Computed values

the gas-phase dissociation ZnH(iPr) → ZnH + iPr was studied in B2GP-PLYP-D3(BJ)//ωB97X-D3(BJ) (remark: not checked against measurements), where its BDE(0 K) equals 2.63 eV.
Within ωB97M-V//ωB97X-D3(BJ), cleavage of the SeS–S bond in gas-phase SeS$_2$ (remark: not checked against measurements; spin-contaminated) is found to have a BDE(0 K) of 2.28 eV.
Within CCSD(T)//ωB97X-D3(BJ), the gas-phase dissociation CaCl → Ca + Cl (remark: not checked against measurements) is found to have a BDE(0 K) of 4.09 eV.
cleavage of the WF$_2$Cl$_3$–Cl bond in gas-phase WF$_2$Cl$_4$ was studied in PBE0-D3(BJ)//ωB97X-D3(BJ) (remark: not checked against measurements), where its BDE(0 K) equals 2.45 eV.